Computed values

H-decorated O vacancy near the interface of amorphous Al₂O₃ on amorphous InGaZnO₄, 1.2 Å deep in a-Al₂O₃, measured from interface 1
functional: HISS
remark: one site in one model; includes a wider rearrangement of the stack; the passivant doesn't stay bonded at the defect; not checked against measurements
energy released on binding a free H atom, with the defect in charge state +1 both before and after: 3.80 eV

As dangling bond (backed by one Al, one Ga and one In) with added H near the interface of Al2O3 on As-terminated In0.5Ga0.5As(001), interface 1 (Al₂O₃ on the upper As-terminated In₀.₅Ga₀.₅As(001) face), 1.1 Å into the In₀.₅Ga₀.₅As
functional: HSE06
remark: one site in one model; a lower structure may be missing; not checked against measurements
energy released on binding a free H atom, with the defect in charge state 0 both before and after: 2.80 eV
binding energy with respect to free atomic hydrogen (positive if favorable) for a Fermi level at the In₀.₅Ga₀.₅As valence band edge: 2.24 eV
energy released on binding a free H atom with the Fermi level in the middle of the In₀.₅Ga₀.₅As band gap: 2.50 eV
binding energy with respect to free atomic hydrogen for a Fermi level at the In₀.₅Ga₀.₅As conduction-band edge (positive means favourable): 2.76 eV

Si on Ga's site with added H near the interface of amorphous Al2O3 on amorphous InGa3Zn2O8, 2.0 Å into the amorphous InGa3Zn2O8 from interface 1
functional: HSE06
remark: one site in one model; the passivant doesn't stay bonded at the defect; its depth differs with its charge; not checked against measurements
binding energy E_b referenced to an isolated H atom, positive for a bound state, for the Fermi level at the valence band maximum of amorphous InGa₃Zn₂O₈: 5.39 eV
H binding energy with E_F at midgap of a-InGa₃Zn₂O₈ (free-atom reference, positive = bound): 3.96 eV
E_b(H) at E_F = E_C of a-InGa₃Zn₂O₈ (vs. free H atom, E_b > 0 means bound): 2.53 eV

H-decorated O vacancy near the interface of amorphous HfO₂ on amorphous In₂O₃, 6.5 Å deep in a-In₂O₃, measured from interface 1
functional: HISS
remark: one site in one model; a lower structure may be missing; the passivant doesn't stay bonded at the defect; a nearby site is lower; a lower state of another sort isn't counted; its depth differs with its charge; not checked against measurements
binding energy E_b referenced to an isolated H atom, positive for a bound state, for the Fermi level at the valence band maximum of amorphous In₂O₃: 6.46 eV
H binding energy with E_F at midgap of a-In₂O₃ (free-atom reference, positive = bound): 4.98 eV
E_b(H) at E_F = E_C of a-In₂O₃ (vs. free H atom, E_b > 0 means bound): 3.50 eV

H-decorated O vacancy near the interface of amorphous SiO₂ on amorphous InGaZnO₄, 2.2 Å deep in a-InGaZnO₄, measured from interface 1
functional: HSE06
remark: one site in one model; the passivant doesn't stay bonded at the defect; not checked against measurements
energy released on binding a free H atom, with the defect in charge state +1 both before and after: 3.58 eV

Mg_Zn with added H near the a-Al₂O₃/a-InGaZn₄O₇ interface, 2.4 Å deep in a-InGaZn₄O₇, measured from interface 1
functional: HISS
remark: one site in one model; not checked against measurements
binding energy E_b referenced to an isolated H atom, positive for a bound state, for the Fermi level at the valence band maximum of amorphous InGaZn₄O₇: 5.66 eV
H binding energy with E_F at midgap of a-InGaZn₄O₇ (free-atom reference, positive = bound): 3.96 eV
E_b(H) at E_F = E_C of a-InGaZn₄O₇ (vs. free H atom, E_b > 0 means bound): 2.27 eV

H-decorated O vacancy near the interface of amorphous HfO₂ on amorphous InGaZn₄O₇, 5.4 Å deep in a-HfO₂, measured from interface 1
functional: HISS
remark: one site in one model; the defect moves or rebonds away from this site; a lower structure may be missing; the passivant doesn't stay bonded at the defect; not checked against measurements
binding energy E_b referenced to an isolated H atom, positive for a bound state, for the Fermi level at the valence band maximum of amorphous InGaZn₄O₇: 6.59 eV
H binding energy with E_F at midgap of a-InGaZn₄O₇ (free-atom reference, positive = bound): 4.90 eV
E_b(H) at E_F = E_C of a-InGaZn₄O₇ (vs. free H atom, E_b > 0 means bound): 3.20 eV

a Ga dangling bond (backed by three N) with added H near the interface of SiO2 on the polar faces of Al0.25Ga0.75N, 0.5 Å into the Al0.25Ga0.75N from interface 1, the metal face, (0001), of Al0.25Ga0.75N against SiO2
functional: HSE06
remark: one site in one model; a lower structure may be missing; not checked against measurements
energy released on binding a free H atom, with the defect in charge state 0 both before and after: 3.32 eV
binding energy with respect to free atomic hydrogen for a Fermi level at the Al₀.₂₅Ga₀.₇₅N conduction-band edge (positive means favourable): 3.27 eV

C on Si's site with added H near the interface of SiO2 on the polar faces of 4H-SiC, 5.8 Å into the 4H-SiC from interface 1, the Si face, (0001), of 4H-SiC against SiO2
functional: HISS
remark: one site in one model; the passivant doesn't stay bonded at the defect; not checked against measurements
energy released on binding a free H atom, with the defect in charge state +1 both before and after: 3.62 eV
energy released on binding a free H atom, with the defect in charge state 0 both before and after: 2.05 eV
hydrogen binding energy referenced to the isolated atom (ε_F = E_VBM of 4H-SiC, positive if favorable): 3.62 eV
H binding energy relative to the gas-phase atom (positive when bound, E_F midway between the VBM and CBM of 4H-SiC): 2.05 eV

Ge dangling bond (backed by three Si) with added H near the interface of SiO2 on relaxed Si0.75Ge0.25(001), d_int = 0.6 Å (in Si₀.₇₅Ge₀.₂₅, from interface #2)
functional: HSE06
remark: one site in one model; a lower structure may be missing; this method missed its lab check
energy released on binding a free H atom, with the defect in charge state 0 both before and after: 3.14 eV
binding energy with respect to free atomic hydrogen (positive if favorable) for a Fermi level at the Si₀.₇₅Ge₀.₂₅ valence band edge: 3.14 eV
energy released on binding a free H atom with the Fermi level in the middle of the Si₀.₇₅Ge₀.₂₅ band gap: 3.14 eV
binding energy with respect to free atomic hydrogen for a Fermi level at the Si₀.₇₅Ge₀.₂₅ conduction-band edge (positive means favourable): 2.84 eV

H-decorated O vacancy near the interface of amorphous Al₂O₃ on amorphous In₃GaZn₂O₈, 0.4 Å deep in a-Al₂O₃, measured from interface 1
functional: HISS
remark: one site in one model; a lower structure may be missing; the passivant doesn't stay bonded at the defect; includes a wider rearrangement of the stack; its depth differs with its charge; not checked against measurements
binding energy E_b referenced to an isolated H atom, positive for a bound state, for the Fermi level at the valence band maximum of amorphous In₃GaZn₂O₈: 5.61 eV
H binding energy with E_F at midgap of a-In₃GaZn₂O₈ (free-atom reference, positive = bound): 4.02 eV
E_b(H) at E_F = E_C of a-In₃GaZn₂O₈ (vs. free H atom, E_b > 0 means bound): 2.43 eV

O vacancy with one extra H atom near the interface between (001)-oriented bixbyite In₂O₃ and an amorphous Al₂O₃ overlayer, distance to interface 1: 4.7 Å, bixbyite In₂O₃ side
functional: r2SCAN
remark: one site in one model; not checked against measurements
energy released on binding a free H atom, with the defect in charge state +1 both before and after: 2.96 eV
binding energy relative to an isolated H atom with the Fermi level at the conduction band minimum of bixbyite In₂O₃ (positive = bound): 2.88 eV

O vacancy with added H near the interface of amorphous Al2O3 on β-Ga2O3(-201), 1.1 Å deep in a-Al₂O₃, measured from interface 1
functional: r2SCAN
remark: one site in one model; not checked against measurements
energy released on binding a free H atom, with the defect in charge state +1 both before and after: 3.83 eV
binding energy (positive if bound) relative to a free H atom (Fermi level at the CBM of β-Ga2O3): 3.33 eV

Si dangling bond (backed by two Si and one Ge) with added H near the interface of HfO2/SiO2 on Si0.5Ge0.5(001) strained to Si, distance into Si₀.₅Ge₀.₅ from interface 1: 0.6 Å (upper (001) face of Si₀.₅Ge₀.₅, SiO₂ overlayer)
functional: HISS
remark: one site in one model; a lower structure may be missing; the same calculation in HSE06 missed its lab check
energy released on binding a free H atom, with the defect in charge state 0 both before and after: 3.52 eV
binding energy with respect to free atomic hydrogen (positive if favorable) for a Fermi level at the Si₀.₅Ge₀.₅ valence band edge: 3.52 eV
energy released on binding a free H atom with the Fermi level in the middle of the Si₀.₅Ge₀.₅ band gap: 3.52 eV
binding energy with respect to free atomic hydrogen for a Fermi level at the Si₀.₅Ge₀.₅ conduction-band edge (positive means favourable): 3.14 eV

regular Si-Si bond with added H near the interface of Si4O5N2 on Si(001), at a depth of 1.0 Å in the Si from interface 1
functional: HISS
remark: one site in one model; the passivant doesn't stay bonded at the defect; not checked against measurements
E_b vs. free H atom (E_F = E_V of Si, positive if bound): 2.68 eV
E_bind (isolated H atom reference, E_F = E_V + E_g/2 of Si, > 0 if bound): 1.98 eV

O dangling bond (backed by one Si) with added H near the interface of SiO2 on Si(110), 5.8 Å deep in a-SiO₂, measured from interface 1
functional: HSE06
remark: one site in one model; a lower structure may be missing; this method missed its lab check
energy released on binding a free H atom, with the defect in charge state 0 both before and after: 5.47 eV
E_b vs. free H atom (E_F = E_V of Si, positive if bound): 5.06 eV
E_bind (isolated H atom reference, E_F = E_V + E_g/2 of Si, > 0 if bound): 4.50 eV
H binding energy with respect to the isolated atom, Fermi energy at the conduction-band edge of Si (positive if binding is favourable): 3.94 eV

H-decorated O vacancy near the interface of amorphous HfO₂ on amorphous InGaZnO₄, 2.4 Å deep in a-InGaZnO₄, measured from interface 1
functional: r2SCAN
remark: one site in one model; includes a wider rearrangement of the stack; not checked against measurements
energy released on binding a free H atom, with the defect in charge state +1 both before and after: 2.78 eV

near-interface N dangling-bond defect (N bonded to two Si) with additional H in Si₂N₂O/Si(001), 4.7 Å deep in a-Si₂N₂O, measured from interface 2
functional: r2SCAN
remark: one site in one model; a lower structure may be missing; not checked against measurements
E_b vs. free H atom (E_F = E_V of Si, positive if bound): 4.49 eV
E_bind (isolated H atom reference, E_F = E_V + E_g/2 of Si, > 0 if bound): 4.11 eV
H binding energy with respect to the isolated atom, Fermi energy at the conduction-band edge of Si (positive if binding is favourable): 3.73 eV

N vacancy near the Si₃N₄-on-Si(001) interface after H addition to the defect, at a depth of 0.1 Å in the Si from interface 1
functional: r2SCAN
remark: one site in one model; includes a wider rearrangement of the stack; not checked against measurements
energy released on binding a free H atom, with the defect in charge state +1 both before and after: 3.07 eV
energy released on binding a free H atom, with the defect in charge state 0 both before and after: 3.48 eV
E_b vs. free H atom (E_F = E_V of Si, positive if bound): 3.38 eV
E_bind (isolated H atom reference, E_F = E_V + E_g/2 of Si, > 0 if bound): 3.48 eV
H binding energy with respect to the isolated atom, Fermi energy at the conduction-band edge of Si (positive if binding is favourable): 3.28 eV

a Ge dangling bond (backed by two Si and one Ge) with added H near the interface of SiO2 on relaxed Si0.25Ge0.75(001), 1.4 Å into the Si0.25Ge0.75 from interface 1
functional: HSE06
remark: one site in one model; a lower structure may be missing; this method missed its lab check
energy released on binding a free H atom, with the defect in charge state 0 both before and after: 3.06 eV
binding energy with respect to free atomic hydrogen (positive if favorable) for a Fermi level at the Si₀.₂₅Ge₀.₇₅ valence band edge: 3.06 eV
energy released on binding a free H atom with the Fermi level in the middle of the Si₀.₂₅Ge₀.₇₅ band gap: 3.06 eV
binding energy with respect to free atomic hydrogen for a Fermi level at the Si₀.₂₅Ge₀.₇₅ conduction-band edge (positive means favourable): 2.74 eV

an N dangling bond (backed by three Ga) with added H near the interface of Al2O3 on GaN(0001), 1.3 Å into the GaN from interface 2, the N face, (000-1), of GaN against Al2O3
functional: r2SCAN
remark: one site in one model; a lower structure may be missing; not checked against measurements
energy released on binding a free H atom, with the defect in charge state 0 both before and after: 4.76 eV
binding energy with respect to free atomic hydrogen (positive if favorable) for a Fermi level at the GaN valence band edge: 4.76 eV
energy released on binding a free H atom with the Fermi level in the middle of the GaN band gap: 4.40 eV
binding energy with respect to free atomic hydrogen for a Fermi level at the GaN conduction-band edge (positive means favourable): 3.22 eV

H-decorated O vacancy near the interface of amorphous HfO₂ on amorphous InGa₃Zn₂O₈, 2.5 Å deep in a-InGa₃Zn₂O₈, measured from interface 1
functional: HSE06
remark: one site in one model; the passivant doesn't stay bonded at the defect; includes a wider rearrangement of the stack; not checked against measurements
E_b(H) at E_F = E_C of a-InGa₃Zn₂O₈ (vs. free H atom, E_b > 0 means bound): 2.96 eV

As dangling bond (backed by three Ga) with added H near the interface of HfO2 on GaAs(110), distance into GaAs from interface 1: 0.9 Å (upper (110) face of GaAs, HfO₂ overlayer)
functional: r2SCAN
remark: one site in one model; a lower structure may be missing; not checked against measurements
binding energy with respect to free atomic hydrogen (positive if favorable) for a Fermi level at the GaAs valence band edge: 2.24 eV
energy released on binding a free H atom with the Fermi level in the middle of the GaAs band gap: 1.82 eV
binding energy with respect to free atomic hydrogen for a Fermi level at the GaAs conduction-band edge (positive means favourable): 1.39 eV

N_Si + H near the Al₂O₃/Si(001) interface, 3.5 Å beneath the top (001) surface of Si in contact with Al₂O₃, interface 1
functional: HSE06
remark: one site in one model; the passivant doesn't stay bonded at the defect; not checked against measurements
energy released on binding a free H atom, with the defect in charge state 0 both before and after: 3.06 eV
E_bind (isolated H atom reference, E_F = E_V + E_g/2 of Si, > 0 if bound): 3.06 eV
H binding energy with respect to the isolated atom, Fermi energy at the conduction-band edge of Si (positive if binding is favourable): 2.76 eV